Calculated properties

Q: What does LDA give for ScBN₂ [P4/mmm, tetragonal]?
A: The frequency of the lowest Γ-point optical mode (negative values denote imaginary frequencies) is -752.0 cm^-1.

Task: estimate the r2SCAN result for hexagonal CdTe [P6₃mc, hexagonal].
Answer: frequency of the lowest Γ-point optical mode (negative values denote imaginary frequencies) 29.53 cm^-1

Task: estimate the r2SCAN result for a sheet of CoCl2.
Answer: frequency of the lowest Γ-point optical mode (negative values denote imaginary frequencies) 159.0 cm^-1

Q: What does PET-OMAD-S (machine-learned potential) give for Sn₃C₂Ge [P3m1, trigonal]?
A: The frequency of the lowest Γ-point optical mode (negative values denote imaginary frequencies) is 53.07 cm^-1.

Q: What does GFN1-xTB (tight binding) give for a 2D sheet of C?
A: The frequency of the lowest Γ-point optical mode (negative values denote imaginary frequencies) is 767.5 cm^-1.

Q: What does PBEsol give for Sc₂GaAlS₅O [Cm, monoclinic]?
A: The frequency of the lowest Γ-point optical mode (negative values denote imaginary frequencies) is 77.35 cm^-1.

Task: estimate the PET-MAD-S 1.6 (machine-learned potential) result for Li3AgB4C4 [P2/m].
Answer: frequency of the lowest Γ-point optical mode (negative values denote imaginary frequencies) -41.86 cm^-1

Q: What does GFN1-xTB (tight binding) give for 2H-SiC [P6₃mc, hexagonal] (+1.5% biaxial strain in the (0001) plane)?
A: The frequency of the lowest Γ-point optical mode (negative values denote imaginary frequencies) is 230.2 cm^-1.

Task: estimate the PBEsol result for Ca2ZnN2 [I4/mmm].
Answer: frequency of the lowest Γ-point optical mode (negative values denote imaginary frequencies) 163.1 cm^-1

Q: What does CHGNet 0.3.0 (machine-learned potential) give for a sheet of ZrNCl?
A: The frequency of the lowest Γ-point optical mode (negative values denote imaginary frequencies) is -31.88 cm^-1.

Task: estimate the PBE result for w-AlN.
Answer: frequency of the lowest Γ-point optical mode (negative values denote imaginary frequencies) 237.4 cm^-1, orientationally averaged electronic relative permittivity εr,∞ 4.542, directionally averaged long-wavelength refractive index 2.131 and Δn (ne − no) 0.051
Experiment gives it an electronic permittivity of 4.6 and a refractive index of 2.1.

Task: estimate the AM05 result for BaZrO₃ [P4mm, tetragonal] (at 8 GPa).
Answer: frequency of the lowest Γ-point optical mode (negative values denote imaginary frequencies) 121.4 cm^-1

Q: What does GFN1-xTB (tight binding) give for PbSi₅N₈ [Pm, monoclinic]?
A: The frequency of the lowest Γ-point optical mode (negative values denote imaginary frequencies) is 70.35 cm^-1.

Q: What does PBEsol give for W₂MoSi₆ [C222, orthorhombic]?
A: The frequency of the lowest Γ-point optical mode (negative values denote imaginary frequencies) is 155.6 cm^-1.

Q: What does LDA give for TiMo [Cmmm] (+3% uniaxial strain along [001])?
A: The frequency of the lowest Γ-point optical mode (negative values denote imaginary frequencies) is 178.8 cm^-1.

Q: What does optB88-vdW give for NbP [P6̄m2, hexagonal] (-2.25% biaxial strain in the (10-10) plane, other dimensions held)?
A: The frequency of the lowest Γ-point optical mode (negative values denote imaginary frequencies) is 359.8 cm^-1.

Q: What does PET-OMAD-S (machine-learned potential) give for Ti₄SiC [Imma, orthorhombic]?
A: The frequency of the lowest Γ-point optical mode (negative values denote imaginary frequencies) is -44.44 cm^-1.

Q: What does PET-OMAD-S (machine-learned potential) give for InCu₃O₂ [R3̄m, rhombohedral]?
A: The frequency of the lowest Γ-point optical mode (negative values denote imaginary frequencies) is 76.57 cm^-1.

Task: estimate the SevenNet-0 (machine-learned potential) result for BiRuFe₂O₆ [R3, rhombohedral].
Answer: frequency of the lowest Γ-point optical mode (negative values denote imaginary frequencies) 101.1 cm^-1

Task: estimate the MACE-MPA-0+D3(BJ) (machine-learned potential) result for MgSnN₂ [P3m1, trigonal] (-3% biaxial strain in the (0001) plane, other dimensions held).
Answer: frequency of the lowest Γ-point optical mode (negative values denote imaginary frequencies) 116.0 cm^-1

Task: estimate the MACE-MPA-0 (machine-learned potential) result for MgAg4Sn [F-43m].
Answer: frequency of the lowest Γ-point optical mode (negative values denote imaginary frequencies) -38.89 cm^-1

Task: estimate the PET-MAD-S 1.6 (machine-learned potential) result for TiWO₅ [I4mm, tetragonal].
Answer: frequency of the lowest Γ-point optical mode (negative values denote imaginary frequencies) -176.7 cm^-1

Task: estimate the MACE-MPA-0 (machine-learned potential) result for LiBiO₃ [R3̄c, rhombohedral].
Answer: frequency of the lowest Γ-point optical mode (negative values denote imaginary frequencies) -132.3 cm^-1

Q: What does PET-OMAD-S+D3(BJ) (machine-learned potential) give for In3GaS6 [R3]?
A: The frequency of the lowest Γ-point optical mode (negative values denote imaginary frequencies) is 62.73 cm^-1.

Q: What does PET-OMAD-S (machine-learned potential) give for Sc3BAlN5 [Cm]?
A: The frequency of the lowest Γ-point optical mode (negative values denote imaginary frequencies) is 167.0 cm^-1.

Q: What does MACE-MPA-0 (machine-learned potential) give for Ag₂Ga₂TeSe₃ [Fmm2, orthorhombic]?
A: The frequency of the lowest Γ-point optical mode (negative values denote imaginary frequencies) is 38.60 cm^-1.

Q: What does MACE-MPA-0 (machine-learned potential) give for CoNi₂TeO₆ [R3, rhombohedral]?
A: The frequency of the lowest Γ-point optical mode (negative values denote imaginary frequencies) is 119.9 cm^-1.

Q: What does PET-OMat-S+D3(BJ) (machine-learned potential) give for Sc₂AlN₃ [I4/mmm, tetragonal] (+2.4% biaxial strain in the (110) plane, other dimensions held)?
A: The frequency of the lowest Γ-point optical mode (negative values denote imaginary frequencies) is -129.0 cm^-1.

Q: What does PET-OMAD-S (machine-learned potential) give for Hf₃Si₃N₈ [P6̄, hexagonal]?
A: The frequency of the lowest Γ-point optical mode (negative values denote imaginary frequencies) is -25.05 cm^-1.

Q: What does PBEsol give for Sc2InAlN4 [Pmmm] (at 15 GPa)?
A: The frequency of the lowest Γ-point optical mode (negative values denote imaginary frequencies) is 132.5 cm^-1.

Task: estimate the PBE+D3(BJ) result for tetragonal SnO (+1% biaxial strain in the (001) plane).
Answer: frequency of the lowest Γ-point optical mode (negative values denote imaginary frequencies) 109.2 cm^-1

Task: estimate the PBE result for CdZnSSe [P3m1, trigonal] (-2.4% biaxial strain in the (0001) plane).
Answer: frequency of the lowest Γ-point optical mode (negative values denote imaginary frequencies) 45.76 cm^-1